Calculated properties

CdZnTeSe (R3m), +1.2% shear deformation between [1-100] and [0001] | HSE06@PBE | computed smallest direct gap 1.538 eV
Al5InAs3P3 (P1) | PBE | computed smallest direct gap 1.604 eV
CaBi2O4 (R3m) | PBEsol | computed smallest direct gap 2.095 eV
InGa2P3 (P3m1), under biaxial strain of +1.5% in the (0001) plane, other dimensions fixed | PBEsol+D3(BJ) | computed smallest direct gap 0.908 eV
Ga5AlN6 (R3), biaxially strained by -0.8% in the (0001) plane | HSE06@PBE | computed smallest direct gap 3.619 eV
Sc2AlN3 (Immm), +1% biaxial strain in the (001) plane, other dimensions held | PBEsol | computed smallest direct gap 1.584 eV
AlTiNbO6 (P4_2nm), uniaxial [110] strain of +3% | rSCAN | computed smallest direct gap 2.398 eV
LaSiGeNbO8 (I-4m2) | PBE | computed smallest direct gap 2.744 eV
ordered Hf0.25Zr0.75O2 (Pmmm), under 9 GPa pressure | PBE0 | computed smallest direct gap 5.884 eV
ZnMg2SnO5 (P3m1) | LDA | computed smallest direct gap 0.984 eV
RbO (P-62m) | WC | computed smallest direct gap 2.102 eV
Mg2SiGeN4 (Pc), +0.75% biaxial strain in the (010) plane | PBEsol+D3(BJ) | computed smallest direct gap 3.609 eV
CdSe5 (Pmn21) | LDA | computed smallest direct gap 0.419 eV
chlorargyrite (AgCl) | PBEsol | computed smallest direct gap 3.033 eV; vs experimental value: smallest direct gap 5.15 eV (single crystal, direct transition at zone centre)
Pb2SnTiO6 (Fm-3m), under biaxial strain of -2.25% in the (001) plane, other dimensions fixed | r2SCAN0 | computed smallest direct gap 5.320 eV
ordered AlSe0.5S0.5 (P-3m1) | HSE06+D3(BJ)-ATM | computed smallest direct gap 3.122 eV
Zn3SiO5 (P4/nmm), biaxially strained by -0.5% in the (001) plane | mBJ | computed smallest direct gap 3.661 eV
SnGe2Te3 (Cm) | LDA | computed smallest direct gap 0.384 eV
ordered WS1.5Te0.5 (Pmc2_1), uniaxial [100] strain of -3.6% | PBE | computed smallest direct gap 1.115 eV
TiSi3C4 (P3m1) | GW (G₀W₀@PBE) | computed smallest direct gap 1.740 eV
Bi2Te3, 2D sheet, isotropic in-plane strain of +1.5% | r2SCAN | computed smallest direct gap 1.531 eV
KYS2 (R-3m), biaxially strained by -3% in the (0001) plane | PBE | computed smallest direct gap 2.801 eV
ordered Si0.5Ge0.25Sn0.25 (P-4m2), uniaxial [110] strain of -0.8% | PBE (remark: doubtful: the gap is so narrow that the bands may be crossed or inverted) | computed smallest direct gap 0.147 eV
LuAgV4O12 (P-1) | HSE06+D3(BJ)-ATM | computed smallest direct gap 2.730 eV
rutile GeO2, uniaxial ε_[100] = +1.6%, ε⊥ = 0 | GW (G₀W₀@PBEsol) | computed smallest direct gap 3.452 eV; vs experimental value: unstrained GeO2 (rutile, P42/mnm): band gap 4.68 eV
SrCaZrTiO6 (P-42c), uniaxial [001] strain of +1% | HSE06 | computed smallest direct gap 4.433 eV
Sn2Ge2SSe3 (Pm) | rVV10 | computed smallest direct gap 0.877 eV
ordered Hf0.5Zr0.5O2 (Pc), biaxially strained by +1% in the (001) plane | PBEsol | computed smallest direct gap 4.096 eV
TiSiO4 (Cmmm), +3% biaxial strain in the (001) plane | GW (G₀W₀@PBE) | computed smallest direct gap 2.893 eV
ordered Sn0.75Ge0.25O2 (Cmmm), uniaxial [001] strain of -2% | rSCAN | computed smallest direct gap 1.399 eV
Ba2HfPbO6 (I4/m) | HSE06 | computed smallest direct gap 3.756 eV
ordered Sn0.25Si0.25Ge0.5 (P-4m2) | HSE06 (remark: doubtful: the step to a band edge, which was taken from another method's bands, may not hold here) | computed smallest direct gap 0.943 eV